Computed values

r2SCAN+SOC run on SrCdIn2Ge (I4mm) finished: volume per atom = 26.5 A^3/atom
DFT (PBEsol) run on Pd5Sn (R32) finished: single-crystal elastic constant C33 = 290.3 GPa, single-crystal elastic constant C44 = 40.06 GPa, direction-averaged Drude plasma frequency = 4.618 eV, in-plane Drude plasma frequency = 5.047 eV, unscreened plasma frequency along c = 3.608 eV, bulk resistivity × MFP, directional mean = 10.83 10⁻¹⁶ Ω m²
HSE06 hybrid DFT run on ZrRu3Si2 (P6/mmm) finished: density of states within about 0.2 eV of the Fermi energy = 0.458 states/eV per atom, G_H = 118.1 GPa, VRH Young's modulus = 303.5 GPa, single-crystal elastic constant C11 = 367.3 GPa, single-crystal elastic constant C12 = 132.7 GPa, single-crystal elastic constant C13 = 181.7 GPa
r2SCAN meta-GGA run on Ba2AuCuP2 (P-6m2) finished: density of states within about 0.2 eV of the Fermi energy = 0.136 states/eV per atom, direction-averaged Drude plasma frequency = 1.620 eV, in-plane Drude plasma frequency = 1.872 eV, unscreened plasma frequency along c = 0.928 eV, bulk resistivity × MFP, directional mean = 86.74 10⁻¹⁶ Ω m², product of resistivity and electron mean free path in the ab plane = 67.87 10⁻¹⁶ Ω m²